Simulation summary

amorphous mixed oxide of indium, gallium and zinc in the atomic proportions 1:3:2, Ga atom (bonded to 5 O; 3.92 Å from the defect) at an O vacancy holding two H (charge 0; as two H on metals; the missing O was bonded to 2 Ga and 1 Zn; nearest metals Ga at 1.9 Å, Ga at 2.0 Å, Zn at 2.2 Å, Ga at 3.1 Å and Ga at 3.2 Å) / r²SCAN (remark: such values missed their lab check; a learned potential made the glass) / ⁷¹Ga QCC (C_Q) 11.2 MHz / quadrupolar asymmetry parameter η$_{Q}$ 0.57
amorphous In-Ga oxide (In:Ga = 2:1), Ga atom (bonded to 5 O; 2.49 Å from the defect) at interstitial H (charge +1; as a hydroxyl; nearest metals Ga at 2.5 Å, Ga at 2.6 Å, In at 2.7 Å, In at 2.8 Å and In at 2.9 Å) / r²SCAN (remark: such values missed their lab check; a learned potential made the glass) / ⁷¹Ga QCC (C_Q) 10.2 MHz / quadrupolar asymmetry parameter η$_{Q}$ 0.85
amorphous InGaZnO4, Ga atom (bonded to 4 O; 2.24 Å from the defect) at an O vacancy holding one H (charge +1; as H on metal; the missing O was bonded to 2 Ga and 1 Zn; nearest metals Zn at 2.2 Å, Ga at 2.2 Å, Ga at 2.4 Å, Zn at 2.8 Å and Ga at 3.2 Å) / r²SCAN (remark: such values missed their lab check; a learned potential made the glass) / ⁷¹Ga QCC (C_Q) -21.3 MHz / quadrupolar asymmetry parameter η$_{Q}$ 0.88
amorphous In-Ga-Zn oxide (In:Ga:Zn = 1:1:4), Ga atom (bonded to 4 O; 3.06 Å from the defect) at interstitial H (charge +1; as a hydroxyl; nearest metals Ga at 2.5 Å, Zn at 2.5 Å, Zn at 2.5 Å, Zn at 2.6 Å and Zn at 2.9 Å) / LAK on r2SCAN geometries (remark: such values missed their lab check; a learned potential made the glass) / ⁷¹Ga QCC (C_Q) -14.1 MHz